Computed values

- Zn at the Σ3 (112)[1-10] symmetric tilt grain boundary in bcc W, one solute atom per 0.74 nm²: DFT (r2SCAN) (remark: not checked against measurements) free-surface segregation energy from a substitutional site in bulk W (negative if bound) (solute left where the cleavage finds it) -1.67 eV